Crystal, System, Method, Remark, Stable charge with the Fermi level at the VBM of amorphous In3GaZn2O8 [e], Stable charge with the Fermi level at the CBM of amorphous In3GaZn2O8 [e]
V_O–S complex near the a-Al2O3/a-In3GaZn2O8 interface, "in the amorphous Al2O3, 0.4 Å away from interface 1", DFT-HSE06, one site in one model; shallow levels aren't counted; the passivant doesn't stay bonded at the defect; its depth differs with its charge, 4, 0.00
V_O defect in the interface region of a-HfO2 on a-In3GaZn2O8, "a-In3GaZn2O8 side, 4.0 Å from interface 1, local coordination 3 In + 1 Zn", HISS, one site in one model; shallow levels aren't counted; the defect moves or rebonds away from this site; a lower structure may be missing, 2, 0.00